Calculated properties

hydroxylated m-ZrO₂(001) with 7.5 bridging OH per nm², etch step *Zr + *OH + HI(g) → *Zr-I + H2O(g) (HI turning OH into H2O), computational cell spanning 1.07 nm² in the surface plane by transition-state theory on r²SCAN+rVV10 (remark: not checked against measurements; a barrierless path may exist; the products lie above the transition state) -> common logarithm of the rate in s⁻¹ per empty site for crossing the barrier from the gas at 1 Torr and 600 °C 4.3, log10 k (k in s⁻¹, reaction from the adsorbed state, 25 °C) 10.6, log10 k (k in s⁻¹, reaction from the adsorbed state, 250 °C) 11.1, log10 k (k in s⁻¹, reaction from the adsorbed state, 600 °C) 11.3